Calculated properties

ThCr2Si2-type SrRh₂As₂, (100)-oriented surface, 8.1 Å thick; DFT-LDA; work function 4.17 eV